Simulation summary

Formula & Symmetry & Case & Method & Remark & Result \\
\hline
GaB3N2P2 & Cm & - & GFN1-xTB (tight binding) & - & density of states N(E) averaged over approximately EF ± 0.4 eV 0.118 states/eV per atom \\
Nb2Ti4C3N3 & Pm & - & MS2 & - & density of states N(E) averaged over approximately EF ± 0.4 eV 0.317 states/eV per atom \\
W5Ge3 & I4/mcm & - & PBEsol & - & density of states N(E) averaged over approximately EF ± 0.4 eV 0.598 states/eV per atom \\
Ni5Pt3Ge3Si5 & Pm & (001) biaxial strain, ε = +1.5% & r2SCAN & - & density of states N(E) averaged over approximately EF ± 0.4 eV 0.273 states/eV per atom \\
Fe6ZrSi6 & P6/mmm & - & r2SCAN & not the ground state & density of states N(E) averaged over approximately EF ± 0.4 eV 0.522 states/eV per atom; electron spin polarization in an energy window around EF -8.10 %; largest atomic spin magnetic moment 2.173 μ_B \\
NbTiHfN3 & P-3m1 & ordering with P-3m1 symmetry, 33% of pairs unlike & WC & - & density of states N(E) averaged over approximately EF ± 0.4 eV 0.408 states/eV per atom \\
nickel(II) sulfide & Fm-3m & - & revTPSS & - & density of states N(E) averaged over approximately EF ± 0.4 eV 0.683 states/eV per atom \\
Sn3CuHf5 & P63/mcm & +2% biaxial strain parallel to (0001), zero out-of-plane strain & r2SCAN & - & density of states N(E) averaged over approximately EF ± 0.4 eV 0.697 states/eV per atom; strain-induced change in total energy 15.62 meV per atom; avg. in-plane stress (+ = tension) 5.777 GPa \\